{"formula": "Yb-doped wurtzite GaN with Yb on 4.17% of cation sites", "case": "stress-free, one quasi-random Ga46Yb2N48 cell, single domain", "xc": "DFT-PBEsol", "remark": "not checked against measurements", "piezoelectric coefficient e33 [C/m2]": 0.84, "piezoelectric coefficient e31 [C/m2]": -0.44, "piezoelectric coefficient e15 [C/m2]": -0.30, "substrate-clamped piezoelectric coefficient (e31,f) [C/m2]": -0.68}
{"formula": "wz-AlN with Y on 16.7% of all cation sites, added plane by plane to adjacent (0001) layers", "case": "stress-free, Al40Y8N48 cell, single domain", "xc": "DFT-r2SCAN", "remark": "not checked against measurements", "piezoelectric coefficient e33 [C/m2]": 1.27, "piezoelectric coefficient e31 [C/m2]": -0.43, "piezoelectric coefficient e15 [C/m2]": -0.61, "substrate-clamped piezoelectric coefficient (e31,f) [C/m2]": -0.89}
{"formula": "hexagonal wurtzite ZnO", "case": "stress-free, single domain", "xc": "DFT-HSE06", "piezoelectric coefficient e33 [C/m2]": 1.16, "piezoelectric coefficient e31 [C/m2]": -0.57, "piezoelectric coefficient e15 [C/m2]": -0.44, "substrate-clamped piezoelectric coefficient (e31,f) [C/m2]": -1.13}
{"formula": "La,Ce-codoped polar orthorhombic (Pca2_1) HfO₂ with La on 6.25% and Ce on 3.12% of the cation sites and compensating vacancies on 1.56% of the O sites", "case": "stress-free, one quasi-random Hf29La2CeO63 cell, single domain, axis 1 the long one and 3 along the polarization as counted from fluorite", "xc": "r2SCAN+rVV10", "remark": "not checked against measurements", "piezoelectric coefficient e33 [C/m2]": -1.50, "piezoelectric coefficient e31 [C/m2]": -1.37, "piezoelectric coefficient e32 [C/m2]": -1.38, "piezoelectric coefficient e15 [C/m2]": -0.21, "piezoelectric coefficient e24 [C/m2]": 0.61}
{"formula": "magnesium-doped Hf₀.₅Zr₀.₅O₂ in the polar Pca2_1 phase, Mg on 3.12% of cation sites with compensating V_O on 1.56% of O sites", "case": "(111) film at +2% biaxial strain, one quasi-random Zr16Hf15MgO63 cell, single domain, axis 1 the long one and 3 along the polarization as counted from fluorite", "xc": "r2SCAN+rVV10", "remark": "not checked against measurements", "piezoelectric coefficient e33 [C/m2]": -1.22, "piezoelectric coefficient e31 [C/m2]": -2.12, "piezoelectric coefficient e32 [C/m2]": -1.74, "piezoelectric coefficient e15 [C/m2]": -0.32, "piezoelectric coefficient e24 [C/m2]": 0.74}
{"formula": "wz-AlN with Sc on 25% of all cation sites, added plane by plane to adjacent (0001) layers", "case": "stress-free, Al36Sc12N48 cell, single domain", "xc": "DFT-HSE06", "piezoelectric coefficient e33 [C/m2]": 1.42, "piezoelectric coefficient e31 [C/m2]": -0.49, "piezoelectric coefficient e15 [C/m2]": -0.43, "substrate-clamped piezoelectric coefficient (e31,f) [C/m2]": -1.04}
{"formula": "lithium- and phosphorus-codoped wurtzite GaN, with 8.33% and 8.33% of cation sites occupied, respectively", "case": "stress-free, one quasi-random Ga40Li4P4N48 cell, single domain", "xc": "r2SCAN+rVV10", "remark": "not checked against measurements; functionals disagree widely", "piezoelectric coefficient e33 [C/m2]": 0.48}
{"formula": "wurtzite GaN with Gd on 16.7% of the cation sites", "case": "(0001) film at +2% biaxial strain, one quasi-random Ga40Gd8N48 cell, single domain", "xc": "DFT-r2SCAN", "remark": "not checked against measurements", "piezoelectric coefficient e33 [C/m2]": 1.51, "piezoelectric coefficient e31 [C/m2]": -0.38, "piezoelectric coefficient e15 [C/m2]": -0.20, "substrate-clamped piezoelectric coefficient (e31,f) [C/m2]": -0.95}
{"formula": "calcium- and zirconium-codoped wurtzite GaN, with 25% and 25% of cation sites occupied, respectively", "case": "stress-free, one quasi-random Ga24Ca12Zr12N48 cell, single domain", "xc": "DFT-r2SCAN", "remark": "not checked against measurements", "piezoelectric coefficient e33 [C/m2]": 2.05, "piezoelectric coefficient e31 [C/m2]": -0.49, "piezoelectric coefficient e15 [C/m2]": -0.24, "substrate-clamped piezoelectric coefficient (e31,f) [C/m2]": -1.93}
{"formula": "wurtzite AlN with In on 4.17% of the cation sites and Lu on 4.17% of the cation sites", "case": "stress-free, one quasi-random Al44In2Lu2N48 cell, single domain", "xc": "DFT-r2SCAN", "remark": "not checked against measurements", "piezoelectric coefficient e33 [C/m2]": 1.51, "piezoelectric coefficient e31 [C/m2]": -0.60, "piezoelectric coefficient e15 [C/m2]": -0.31, "substrate-clamped piezoelectric coefficient (e31,f) [C/m2]": -1.07}
{"formula": "polar Pca2₁ phase of Hf₀.₅Zr₀.₅O₂ with 3.12 cat.% La and F on 1.56% of anion sites", "case": "stress-free, one quasi-random Zr16Hf15LaO63F cell, single domain, axis 1 the long one and 3 along the polarization as counted from fluorite", "xc": "DFT-HSE06", "remark": "not checked against measurements", "piezoelectric coefficient e33 [C/m2]": -1.40, "piezoelectric coefficient e31 [C/m2]": -2.03, "piezoelectric coefficient e32 [C/m2]": -1.58, "piezoelectric coefficient e15 [C/m2]": -0.34, "piezoelectric coefficient e24 [C/m2]": 0.59}
{"formula": "indium-doped HfO₂ in the polar Pca2_1 phase, In on 18.8% of cation sites with compensating V_O on 4.69% of O sites", "case": "stress-free, one quasi-random Hf26In6O61 cell, single domain, axis 1 the long one and 3 along the polarization as counted from fluorite", "xc": "DFT-r2SCAN", "remark": "not checked against measurements; the polar phase is strongly distorted; functionals disagree widely", "piezoelectric coefficient e33 [C/m2]": 0.05}
{"formula": "Cr-doped wurtzite AlN with Cr on 16.7% of cation sites", "case": "stress-free, one quasi-random Al40Cr8N48 cell, single domain", "xc": "DFT-r2SCAN", "remark": "not checked against measurements; the gap is narrow, which makes responses unsure", "piezoelectric coefficient e33 [C/m2]": 1.59, "piezoelectric coefficient e31 [C/m2]": -0.48, "piezoelectric coefficient e15 [C/m2]": -0.15, "substrate-clamped piezoelectric coefficient (e31,f) [C/m2]": -1.20}
{"formula": "polar orthorhombic HfO₂ with Ce substituting for 6.25% of the cations", "case": "(001) film at +2% biaxial strain, one quasi-random Hf30Ce2O64 cell, single domain, axis 1 the long one and 3 along the polarization as counted from fluorite", "xc": "DFT (LDA)", "remark": "not checked against measurements", "piezoelectric coefficient e33 [C/m2]": -2.11, "piezoelectric coefficient e31 [C/m2]": -2.19, "piezoelectric coefficient e32 [C/m2]": -1.61, "piezoelectric coefficient e15 [C/m2]": -0.39, "piezoelectric coefficient e24 [C/m2]": 0.55}
{"formula": "zinc- and silicon-codoped wurtzite Al₀.₆₇Sc₀.₃₃N, with 4.17% and 4.17% of cation sites occupied, respectively", "case": "stress-free, one quasi-random Al28Sc16Si2Zn2N48 cell, single domain", "xc": "r2SCAN+rVV10", "remark": "not checked against measurements", "piezoelectric coefficient e33 [C/m2]": 2.48, "piezoelectric coefficient e31 [C/m2]": -0.72, "piezoelectric coefficient e15 [C/m2]": -0.26, "substrate-clamped piezoelectric coefficient (e31,f) [C/m2]": -2.30}
{"formula": "polar orthorhombic Hf₀.₅Zr₀.₅O₂ with Sn substituting for 6.25% of the cations", "case": "stress-free, one quasi-random Hf15Zr15Sn2O64 cell, single domain, axis 1 the long one and 3 along the polarization as counted from fluorite", "xc": "r2SCAN+rVV10", "remark": "not checked against measurements", "piezoelectric coefficient e33 [C/m2]": -1.80, "piezoelectric coefficient e31 [C/m2]": -2.17, "piezoelectric coefficient e32 [C/m2]": -1.81, "piezoelectric coefficient e15 [C/m2]": -0.34, "piezoelectric coefficient e24 [C/m2]": 0.59}